Compound & Case & Theory & Remark & Seebeck coefficient at 600 K (doping 1e+18 per cm³) [μV/K] & Seebeck coefficient at 600 K (doping 1e+19 per cm³) [μV/K] & Seebeck coefficient at 600 K (doping 1e+20 per cm³) [μV/K] \\
\hline
anti-Ruddlesden-Popper Ba4Sb2O & electrons in the conduction band & r2SCAN + spin-orbit coupling & The undoped crystal's own electrons and holes change the coefficient by 10 μV/K or more up to 10¹⁸ per cm³ at 900 K, and the second set's often at heavier doping and lower temperature too. Those values hang on the gap, and on giving electrons and holes the same relaxation time. r2SCAN usually makes a gap too narrow. HSE06 gives these bands a gap of 0.95 eV & -427 & -236 & -88 \\